First-principles data

r2SCAN gives a (100) surface slab of Mg2BaGe2 (about 9 Å thick) a work function Φ of 3.09 eV.
r2SCAN+rVV10 gives triclinic Ga2Y2ICl7 (P1) an atomic volume of 31.6 A^3/atom.
PBEsol predicts that orthorhombic BaHSeI (Cmc21) has an atomic volume of 34.0 A^3/atom.
PBEsol predicts that the (10-10) surface of hexagonal Ni3Mg2P (P63/mmc) (12.7 Å film) has a γ_surf of 1.69 J/m^2.
r2SCAN predicts that monoclinic CuPt5 (Pm) has an a of 2.727 Å, a unit-cell parameter b of 4.616 Å, a c-axis lattice parameter of 7.220 Å, a mass density of 19.32 g/cm3, a ⟨d_NN⟩ of 2.683 Å and a mean Cu–neighbor distance (12 nearest neighbors) of 2.734 Å.
GAM gives a nanosheet of monoclinic AgNCO (P21/m) (3 layers) a conduction-band effective mass of 1.31 m_e.
rVV10 predicts that triclinic Ge3Sb2Se3Te3 (P1) (remark: doubtful: the average over energy may be far from the value at the Fermi level itself, and can even change the other way) has a density of electronic states g(E) within roughly 0.4 eV on either side of the Fermi level of 0.239 states/eV per atom.
BLYP+D3(BJ) gives a neutral Al-on-Mg antisite in MgAl2GeN4 (I-42m) (40-atom cell) a theoretical largest eigenvalue gap in the neighborhood of the Fermi level of 3.566 eV and a theoretical energy separation between the highest filled and lowest empty states of 0.000 eV.
HSE06 gives rhombohedral Tl2ScRbI6 (R3) a theoretical largest eigenvalue gap in the neighborhood of the Fermi level of 3.308 eV and a theoretical energy separation between the highest filled and lowest empty states of 3.308 eV.
HSE06 predicts that the (001) surface of Cd3O2Cl2 (P21/c) (8.9 Å film) has an electron affinity of 4.23 eV.
MACE-MPA-0 (machine-learned potential) gives the (001) surface of tetragonal Al2Ru (I4/mmm) (4.2 Å film) a γ_surf of 1.72 J/m^2.
HSE06 gives orthorhombic TaBaNO2 (Imma) a strong-absorption edge at α = 10 × 10⁴ cm⁻¹ of 2.833 eV, a spectral reflectance at 589 nm of 19.37 %, an index of refraction n for 589 nm light of 2.546, an extinction coefficient at 589 nm of 0.239, an index of refraction n for 193 nm light of 2.239 and an extinction coefficient at 193 nm of 0.932.
r2SCAN+SOC predicts that trigonal Pt3ZrMg2 (P-3m1) has a density of electronic states g(E) within roughly 0.4 eV on either side of the Fermi level of 0.464 states/eV per atom.
MACE-MPA-0 (machine-learned potential) gives the (11-20) surface of rhombohedral SnInI3 (R-3) (8.0 Å film) a γ_surf of 0.08 J/m^2.
HSE06 gives Te-site I (I_Te) in tetragonal Ga2CuTe4 (P-42m) (1 in 16) (remark: doubtful: it includes the strain energy of another functional's geometry) a substitution energy of -0.53 eV.
WC predicts that a neutral vacancy on the Pb sublattice (V_Pb) (site 1 of 8) in monoclinic Pb8S5Se3 (Pm) (32-atom cell, from the pure elements) (remark: doubtful: it includes the strain energy of another functional's geometry) has an E_form of 2.68 eV.
HISS predicts that Ca-site Sc (Sc_Ca) (8-fold site) in rhombohedral NiCa4O6 (R-3c) (12.5% Sc) has a theoretical energy separation between the highest filled and lowest empty states of 2.743 eV, a net magnetic moment of the simulation cell (spin only) of 1 Bohr magnetons and a largest on-site spin moment of 0.907 Bohr magnetons.
r2SCAN gives a neutral O vacancy (site 3 of 4) in Gd2Si2O7 (P21/c) (44-atom cell, from the pure elements) an E_form of 6.35 eV.
r2SCAN gives Sb-site Bi (Bi_Sb) (next to 1 Al and 3 In) in triclinic AlIn5As4Sb2 (P1) (1 in 4) an a of 4.373 Å, a unit-cell parameter b of 7.218 Å, a c-axis lattice parameter of 11.58 Å, an average bond length at the dopant site (4 nearest neighbors) of 2.814 Å and a ΔV/V (per-atom volumes) of 0.925 %.
r2SCAN+D3(BJ) predicts that the (110) surface of tetragonal In2PSb (I-42d) (4.4 Å film) has an electron affinity of 3.53 eV.
HSE06 predicts that tetragonal Au3Pt (P4/mmm) (remark: doubtful: it includes the strain energy of another functional's geometry) has a formation energy from the elements of 0.01 eV atom⁻¹.
r2SCAN predicts that a neutral vacancy on the Ca sublattice (V_Ca) in orthorhombic ZnLa2Ca (Immm) (36-atom cell, from the pure elements) has an E_form of 1.43 eV.
r2SCAN predicts that In-site Cd (Cd_In) (site 3 of 3) in monoclinic In3AuSr2 (Cm) (1 in 12) has an a of 11.61 Å, a unit-cell parameter b of 4.890 Å, a c-axis lattice parameter of 7.980 Å, an average bond length at the dopant site (4 nearest neighbors) of 2.969 Å and a ΔV/V (per-atom volumes) of -0.062 %.
HISS+SOC gives the (010) surface of orthorhombic Bi2CaO4 (Fdd2) (8.9 Å film) an electron affinity of 2.55 eV.